r2SCAN meta-GGA predicts that Ge at an Ta site in a-TaB2 (mean value over the sites sampled) (remark: not checked against measurements; a learned potential made the glass; some hops end in hardly any well; sites were chosen for an easy hop of the host's atom) has an activation barrier for a jump into an adjacent vacant Ta site of 0.52 eV.

RPBE on r2SCAN geometries gives Pd at an Ta site in a-Ta50N32O18 (mean value over the sites sampled) (remark: not checked against measurements; a learned potential made the glass; some hops end in hardly any well; sites were chosen for an easy hop of the host's atom) an activation barrier for a jump into an adjacent vacant Ta site of 1.83 eV.

PBEsol on r2SCAN geometries gives La at an Ta site in a-Ta39Al14N47 (mean value over the sites sampled) (remark: not checked against measurements; a learned potential made the glass; sites were chosen for an easy hop of the host's atom) an activation barrier for a jump into an adjacent vacant Ta site of 0.99 eV.

RPBE on r2SCAN geometries gives La at an Ta site in a-TaC (mean value over the sites sampled) (remark: not checked against measurements; a learned potential made the glass; only 1 site gave a value; sites were chosen for an easy hop of the host's atom) an activation barrier for a jump into an adjacent vacant Ta site of 0.68 eV and a ΔE_a vs Ta self-diffusion, vacancy hop (barrier difference − binding) of -2.28 eV.